[DD-PBE0 + transition-state theory with r2SCAN prefactors] an O vacancy in amorphous In-Ga-Zn oxide (In:Ga:Zn = 1:4:1), 174-atom sample no. 5 (remark: a learned potential made the glass; not checked against measurements): log10 of the Arrhenius prefactor of the diffusivity in cm²/s for charge +2 between 100 and 400 °C = -0.3
[HISS + transition-state theory with r2SCAN prefactors] oxygen vacancy in amorphous indium–gallium oxide (In:Ga atomic ratio 2:1), 180-atom sample no. 8 (remark: a learned potential made the glass; not checked against measurements): log10 of the Arrhenius prefactor of the diffusivity in cm²/s for charge +2 between 100 and 400 °C = -0.6
[DD-PBE0 + transition-state theory with r2SCAN prefactors] interstitial H in amorphous InGaZnO4 (cooled at 3 K/ps), 168-atom sample no. 2 (remark: a learned potential made the glass; the activation energy is too high, to judge by measurements): log10 of the Arrhenius prefactor of the diffusivity in cm²/s for charge +1 between 100 and 400 °C = -1.2
[HISS + transition-state theory with r2SCAN prefactors] O-site vacancy in amorphous quaternary In–Ga–Zn–O, In:Ga:Zn = 1:2:1, 171-atom sample no. 6 (remark: a learned potential made the glass; not checked against measurements): log10 of the Arrhenius prefactor of the diffusivity in cm²/s for charge +2 between 100 and 400 °C = -0.5
[HSE06 (relaxed in HSE06) + transition-state theory with r2SCAN prefactors] interstitial H in amorphous Ga-Zn oxide (Ga:Zn = 1:1), 162-atom sample no. 8 (remark: a learned potential made the glass; the activation energy is too high, to judge by measurements): log10 of the Arrhenius prefactor of the diffusivity in cm²/s for charge +1 between 100 and 400 °C = -2.1